| Formula | Symmetry | Case | Theory | Remark | Result |
|---|---|---|---|---|---|
| HfS5W | Pmn21 | at 2.5 GPa | LDA | - | atomic volume 24.0 A^3/atom |
| AlAuCaLi | F-43m | - | SevenNet-l3i5 (machine-learned potential) | - | longitudinal sound velocity vl (polycrystalline) 3.396 km/s; S-wave velocity of the polycrystalline material 1.487 km/s; Debye temperature from elastic wave velocities 187.4 K |
| LiPt2InF8 | I422 | - | MACE-MPA-0 (machine-learned potential) | - | softest optical mode frequency at q = 0 (negative if unstable) -144.8 cm-1 |
| 14H-SiC | P3m1 | -2.4% biaxial strain in the (0001) plane | GFN1-xTB (tight binding) | - | E(ε) − E(0) 20.84 meV per atom; average in-plane stress (tensile positive) -12.77 GPa |
| AuCsSe | Cmcm | +1.2% uniaxial strain along [100] | r2SCAN+D3(BJ) | - | calculated minimum direct energy gap 2.344 eV |
| gallium tantalate | I41/amd | - | MACE-MPA-0 (machine-learned potential) | - | polycrystalline shear modulus in the Voigt-Reuss-Hill approximation 81.29 GPa; Hill-averaged Young's modulus 218.4 GPa; elastic stiffness constant C11 443.1 GPa; elastic stiffness constant C12 96.09 GPa; elastic stiffness constant C13 141.0 GPa; elastic stiffness constant C33 455.3 GPa |
| BiRuY | F-43m | - | PBE | - | atomic volume 24.6 A^3/atom |
| AuNiZn2 | Fm-3m | - | PW91 | - | atomic volume 14.2 A^3/atom |
| ordered ZrPCl0.5Br0.5 | - | 2D sheet | PBEsol | doubtful | electron affinity χ 4.03 eV |
| nickel antimonide | Fm-3m | - | TPSS | - | density of states within about 0.2 eV of the Fermi energy 0.636 states/eV per atom; mean carrier speed at the Fermi energy 8.886 10⁵ m/s; total energy with respect to the P63/mmc structure 289.8 meV per atom |
| BaO6PbSn2 | Pm | - | PBEsol | - | hole effective mass (harmonic mean over directions) 1.237 mₑ |
| AgCu2Sn | P-6m2 | - | r2SCAN | - | atomic volume 17.8 A^3/atom |